## PtSeTe (space group C2/m), Sb_Te defect, 1 in every 12 substituted
HISS results
density of states within about 0.4 eV of the Fermi energy: 0.184 states/eV per atom

## Nb2Pt3S8Se2 (space group P-3m1), neutral S_Nb defect, 45-atom supercell
HSE06+D3(BJ) results
remark: doubtful: the cells may differ in a second way, such as a distortion that only some of them made, so their differences needn't come from the stated change
density of states within about 0.4 eV of the Fermi energy: 0.128 states/eV per atom

## SrPb2SnO (space group P4/mmm)
LDA results
density of states within about 0.4 eV of the Fermi energy: 0.240 states/eV per atom
Hill-averaged shear modulus GH: 32.80 GPa
E_Hill: 83.63 GPa
Γ-point frequency of the computational cell's topmost phonon branch: 366.0 1/cm
ν (Hill average): 0.275
polycrystalline longitudinal sound velocity: 3.491 km/s

## YbIr2 (space group Fd-3m), neutral Yb-on-Ir antisite, 24-atom cell
HSE06 results
density of states within about 0.4 eV of the Fermi energy: 0.394 states/eV per atom

## Ti4Zr2C5 (space group C2/m)
TM results
density of states within about 0.4 eV of the Fermi energy: 0.469 states/eV per atom

## Ni5InP (space group P4/mmm)
r2SCAN+rVV10 results
density of states within about 0.4 eV of the Fermi energy: 0.377 states/eV per atom

## IrAg2NiAl4 (space group Fmm2)
r²SCAN results
density of states within about 0.4 eV of the Fermi energy: 0.266 states/eV per atom

## BaCaPt3Cu (space group R3m)
LDA results
density of states within about 0.4 eV of the Fermi energy: 0.453 states/eV per atom

## ordered HfGa0.5Al1.5 (space group R-3m)
PBEsol results
density of states within about 0.4 eV of the Fermi energy: 0.361 states/eV per atom

## AgAu7CuSn2 (space group Cm)
SG4 results
density of states within about 0.4 eV of the Fermi energy: 0.326 states/eV per atom

## VSnS3Te (space group P3m1), neutral Va_V defect, 24-atom supercell
r²SCAN results
density of states within about 0.4 eV of the Fermi energy: 0.283 states/eV per atom
spin polarization near EF: 58.29 %
net magnetic moment of the simulation cell (spin only): 2.481 μB
maximum atom-resolved spin moment: 1.123 μB

## 1T-TiSe2, Y_Ti defect, 1 in every 9 substituted
rVV10 results
density of states within about 0.4 eV of the Fermi energy: 0.295 states/eV per atom

## Hf2Ti2Al3 (space group Cmmm), Sc_Hf defect, 1 in every 8 substituted
HSE06 results
density of states within about 0.4 eV of the Fermi energy: 0.458 states/eV per atom

## ZrTi3Pt4Si4 (space group Pm), neutral Vac_Ti defect (site 2 of 3), 24-atom supercell
HSE06 results
density of states within about 0.4 eV of the Fermi energy: 0.347 states/eV per atom

## Ti2NbAl3 (space group Cmmm)
HSE06 results
density of states within about 0.4 eV of the Fermi energy: 0.469 states/eV per atom

## Ta5Si3 (space group Fmmm), Au_Si defect (10-fold site), 1 in every 12 substituted
HSE06 results
density of states within about 0.4 eV of the Fermi energy: 0.238 states/eV per atom

## CoPd2PtSe6 (space group R-3)
OFR2 results
density of states within about 0.4 eV of the Fermi energy: 0.553 states/eV per atom
CoPd3Se6–CoPt3Se6 mixing energy (R-3 endmembers as reference): 25.58 meV per atom

## Ir2RhGa6 (space group P-3m1), Cd_Ga defect (next to 4 Ir), 1 in every 24 substituted
LDA results
density of states within about 0.4 eV of the Fermi energy: 0.418 states/eV per atom

## Zn2Pt16Si9 (space group P1), close pair
HSE06 results
density of states within about 0.4 eV of the Fermi energy: 0.172 states/eV per atom

## SrZrPd2 (space group P4/mmm), neutral Sr vacancy, 32-atom cell
PBEsol results
density of states within about 0.4 eV of the Fermi energy: 0.608 states/eV per atom

## LaNi6Cu6 (space group C2/m), Au_Ni defect (12-fold site), 1 in every 12 substituted
r²SCAN results
density of states within about 0.4 eV of the Fermi energy: 0.729 states/eV per atom

## Sc2ZrS3 (space group P63/mmc), neutral Vac_Sc defect, 36-atom supercell
r²SCAN results
density of states within about 0.4 eV of the Fermi energy: 0.434 states/eV per atom

## Sc2ZnGa (space group Fm-3m)
LDA results
density of states within about 0.4 eV of the Fermi energy: 0.663 states/eV per atom

## MnNi2Al4 (space group R-3m)
PBEsol results
density of states within about 0.4 eV of the Fermi energy: 0.560 states/eV per atom
spin polarization near EF: -53.72 %
maximum atom-resolved spin moment: 1.852 μB

## MoRuCoAl9 (space group R3), Ni_Co defect, 1 in every 4 substituted
HSE06 results
remark: doubtful: the cells may be in different spin or electronic states, so their differences needn't come from the stated change
density of states within about 0.4 eV of the Fermi energy: 0.143 states/eV per atom
spin polarization near EF: -2.40 %
net magnetic moment of the simulation cell (spin only): 4.953 μB
maximum atom-resolved spin moment: 1.735 μB

## Hf6CuGa2 (space group P-62m), neutral Vac_Ga defect, 27-atom supercell
PBEsol results
density of states within about 0.4 eV of the Fermi energy: 0.968 states/eV per atom

## PdNi2S4 (space group I41/amd), Zn_Ni defect, 1 in every 8 substituted
PBEsol results
density of states within about 0.4 eV of the Fermi energy: 0.548 states/eV per atom

## Mn6CN2 (space group P-31m), neutral N_i defect, 27-atom supercell
PBEsol results
density of states within about 0.4 eV of the Fermi energy: 0.898 states/eV per atom
spin polarization near EF: 4.70 %
net magnetic moment of the simulation cell (spin only): 29.81 μB
maximum atom-resolved spin moment: 1.713 μB

## MgRuO4 (space group Pnc2)
LDA results
density of states within about 0.4 eV of the Fermi energy: 0.632 states/eV per atom

## Hf2TlC MAX phase, N_C defect, 1 in every 8 substituted
mBEEF results
density of states within about 0.4 eV of the Fermi energy: 0.255 states/eV per atom

## Sc2RhIn8 (space group P4/mmm), neutral In vacancy (site 1 of 3), 33-atom cell
PBEsol results
density of states within about 0.4 eV of the Fermi energy: 0.393 states/eV per atom

## BaPdSbO6 (space group P312), neutral H_i defect, 27-atom supercell
PBEsol results
density of states within about 0.4 eV of the Fermi energy: 0.563 states/eV per atom